the gas-phase protolysis Hf(N(CH3)2)4 + (CH3)2NNH2 → Hf(CH3N(CH3)NH)(N(CH3)2)3 + HN(CH3)2 by ωB97X-D3(BJ) => Hf-N distance (new bond in the first product) 2.07 Å, Hf-N Mayer bond order (new bond in the first product) 1.16, Hirshfeld charge on the Hf in the first product 0.68 e, H-N distance (new bond in the second product) 1.01 Å, H-N Mayer bond order (new bond in the second product) 0.98
amorphous oxide of Ga and Zn in the atomic ratio 1:1, O atom (of a hydroxyl; neighbours Ga at 1.88 Å (which has 5 O), Zn at 2.12 Å (4 O); H at 0.970 Å; 0.97 Å from the defect) at interstitial H (charge +1; as a hydroxyl; nearest metals Ga at 2.4 Å, Zn at 2.7 Å, Ga at 2.8 Å, Zn at 2.8 Å and Ga at 3.4 Å) by LAK with a full core hole on r2SCAN geometries (remark: such values missed their lab check; a learned potential made the glass) => shift of the onset of the O K-edge absorption (relative to the same atom without the defect) 1.81 eV, shift of the centroid of the O K-edge absorption (relative to the same atom without the defect) 0.60 eV